Within HSE06 hybrid DFT, Sr₂Fe₂OS₂Br₂ [I4/mmm] is found to have a maximum spin magnetic moment on a single atom of 3.605 μB.

Zr₂RhP (zirconium rhodium phosphide) [Amm2] was studied in r2SCAN meta-GGA, where its theoretical density equals 7.401 g/cm3, its average nearest-neighbor distance equals 2.612 Å, its unit-cell edge length a equals 3.840 Å, its b-axis lattice constant equals 3.619 Å, its c-axis lattice parameter equals 10.21 Å and its Rh-site bond length averaged over the 2 nearest neighbours equals 2.512 Å.

Within r2SCAN meta-GGA, TiCu4 [I4/m] is found to have a 300 K lattice-scattering resistivity in the basal plane of 25.64 μΩ-cm, a phonon-limited resistivity along the c axis at 300 K of 13.21 μΩ-cm, an electron-phonon interaction constant lambda of 0.160 and a 300 K electron mean free path of 11.87 nm.

CdHgZnTe₃ (cadmium mercury zinc telluride) [Pmm2] was studied in DFT (PBEsol) (remark: doubtful: the gap is so narrow that the bands may be inverted), where its conduction-band effective mass equals 0.02 m_e.

Within LDA+U, CoSbTe [P2₁3] is found to have a cell volume per atom of 19.1 Å^3/atom.

Within r2SCAN+SOC, Nb₂Ti₂GeSi [P4mm] is found to have a cell volume per atom of 16.0 Å^3/atom.

C15 TaV₂ (+1.6% biaxial strain in the (111) plane, other dimensions held) was studied in r2SCAN meta-GGA, where its wavenumber of the lowest-lying optical phonon at the Brillouin zone centre (negative if imaginary) equals 122.9 cm⁻¹.

K2NiF4-type calcium orthosilicate [I4/mmm] (+3% biaxial strain in the (100) plane) was studied in DFT (PBEsol), where its E_strained − E_unstrained equals 18.01 meV per atom and its mean in-plane normal stress in the tension-positive convention equals 8.725 GPa.

Within PET-MAD-S 1.6 (machine-learned potential), lithium aluminum tetrafluoride (LiAlF₄) [Cmmm] is found to have a formation energy from the elements of -3.64 eV per atom.

Within rigid-ion Morse (force field), Ba₂SrTi₃O₉ (barium strontium titanium oxide) [P3m1] (remark: doubtful) is found to have a polycrystalline shear modulus in the Voigt-Reuss-Hill approximation of 89.52 GPa, a VRH-averaged elastic modulus E of 227.3 GPa, a stiffness matrix element C11 of 311.1 GPa, a stiffness matrix element C12 of 104.0 GPa, a stiffness matrix element C13 of 78.62 GPa and a stiffness matrix element C33 of 334.9 GPa.

Within DFT (PBEsol), Pb2GeSn [P3m1] (remark: without LO-TO splitting) is found to have a highest Γ-point phonon frequency of 174 cm⁻¹.

Within DFT (PBEsol), AgCd₂GaSe₄ (silver cadmium gallium selenide) [I4̄2m] is found to have a stiffness matrix element C13 of 48.83 GPa, a stiffness matrix element C33 of 67.01 GPa, a stiffness matrix element C44 of 23.41 GPa, a Voigt-Reuss-Hill Poisson ratio ν_VRH of 0.362, an isotropic aggregate VP of 3.709 km s⁻¹ and a transverse sound velocity vt of the polycrystalline aggregate of 1.725 km s⁻¹.